{"formula": "Pd2Si", "sg": "P-62m", "case": "dissolved Ta, rich limits set by the pure elements or spontaneous vacancies, ignoring other compounds", "xc": "PBEsol on r2SCAN geometries", "remark": "the same calculation in r2SCAN missed its lab check", "Q (V_Pd mechanism, equilibrium, Pd-rich, from the most stable site) [eV]": 4.85, "equilibrium Ea for Pd-vacancy-assisted diffusion from the ground-state site, Si-rich [eV]": 2.19}